{"formula": "Mn2O3(OH)", "sg": "No. 7", "xc": "r2SCAN+U", "theoretical density [g/cm3]": 4.77, "energy relative to the most stable decomposition products [meV/atom]": 24, "electronic DOS g(E_F) [per eV per atom]": 0.02}
{"formula": "KLaTcO4", "sg": "No. 129", "xc": "DFT (r2SCAN)", "largest local moment [μB]": 1.28, "volume magnetization μ_0M [T]": 0.00, "min(E_non-FM) − E_FM [meV per magnetic atom]": -41}